First-principles data

At the r2SCAN+rVV10 level, cubic Zr4AlS8 (space group #216) shows a shear modulus of 29 GPa and a Young's modulus of 76 GPa.
At the DFT (r2SCAN) level, hexagonal TiHf3 (space group #187) shows a spin polarisation of the current, negative for the minority spin of 13 %, a lowest plasma frequency of any direction of 2.76 eV, a highest plasma frequency of any direction of 2.86 eV, a resistivity times mean free path of 20.6 10⁻¹⁶ Ω m², a resistivity times mean free path, along the best axis of 20.2 10⁻¹⁶ Ω m² and a resistivity times mean free path, along the worst axis of 20.9 10⁻¹⁶ Ω m².
According to isotropic Eliashberg theory in r2SCAN, orthorhombic CuZr3O (space group #63) has a superconducting temperature by isotropic Eliashberg theory in r2SCAN, with any correction for spin-orbit coupling of 4.4 K.
At the r2SCAN+rVV10 level, the (113) surface of BiTeSe3 (space group P21/m) shows a surface energy of 0.15 J/m².
At the DFT-PBEsol level, orthorhombic ZnScHo (space group #62) shows a volume of 22.1 Å³ per atom.
According to r2SCAN with independent particles and G0W0's gap, where absorption reaches 1 per μm, orthorhombic BOF (space group #29) (gap: G0W0, wavelength: 308, thickness: 500) (remark: 0.65 eV above the gap) has a photon energy at which absorption reaches 1 per μm of 14.03 eV.
According to r2SCAN+rVV10, orthorhombic Cd3Cs2Te4 (space group #62) (temperature: 300) has a lattice thermal conductivity along c at 300 K by the Boltzmann equation in r2SCAN of 0.36 W/(m K).
At the DFT (r2SCAN) level, BaBeSi (space group P63/mmc) shows a net moment of 0.00 μB per atom.
At the DFT (r2SCAN) level, the tetragonal Bi3KRb2O9 (100) surface (space group #123) shows a surface energy of 0.69 J/m².
According to DFT (r2SCAN), the cubic LuOF (331) surface (space group #216) has a surface energy of 1.09 J/m².
At the DFT (LDA) level, monoclinic PdMgS2 (space group #12) shows a density of 4.61 g/cm³ and an energy above competing phases of 139 meV/atom.
According to DFT (r2SCAN), hexagonal Al2CaN2 (space group #194) has a bulk modulus of 140 GPa.
According to DFT-PBEsol, BiInS2 (space group P63/mcm) has a bulk modulus of 48 GPa.
According to DFT (r2SCAN), tetragonal ReV4Si3 (space group #140) has a density of 7.47 g/cm³, an energy above competing phases of 86 meV/atom, a cohesive energy of 5.53 eV/atom and a states at Fermi level of 0.80 per eV per atom.
At the DFT (r2SCAN) level, the (121) surface of Pt5SeS4 (space group P42/m) shows an ionization potential of 5.65 eV.
At the Boltzmann equation in r2SCAN level, trigonal Zn4MgO5 (space group #156) shows a ratio of the best direction's lattice thermal conductivity to the worst's at 300 K by the Boltzmann equation in r2SCAN of 1.88, a lattice thermal conductivity in its worst direction at 300 K by the Boltzmann equation in r2SCAN of 19.00 W/(m K), a mean width of the phonons, as a share of their frequency, at 300 K by the Boltzmann equation in r2SCAN of 0.82 % and a mean lattice thermal conductivity at 300 K by the Boltzmann equation in r2SCAN of 30.19 W/(m K).